Calculated properties

Compound	System	Functional	Remark	Result
free-standing (011) slab of nonpolar orthorhombic (Pbcn) HfO$_2$ with 12 cation layers	bare slab, Miller indices for a 4.9 × 5.7 × 5.2 Å cell	one-shot HSE06 on r2SCAN+rVV10 orbitals and geometries	not checked against measurements	specific surface energy (mean of both faces) 1.7 J m⁻²; energy above the bulk monoclinic (P21/c) polymorph 400.9 meV per cation; energy of the parent bulk crystal relative to the bulk monoclinic (P21/c) phase 65.4 meV per cation
unsupported (001) nanosheet comprising 3 cationic layers of m-ZrO$_2$ (P21/c)	unpassivated	HSE06 on r2SCAN+rVV10 geometries	not checked against measurements; it may have no barrier to the lower form; only metastable	specific surface energy (mean of both faces) 1.7 J m⁻²; energy above the bulk monoclinic (P21/c) polymorph 936.5 meV per cation; size of the vacuum-level shift from one face to the other 0.21 eV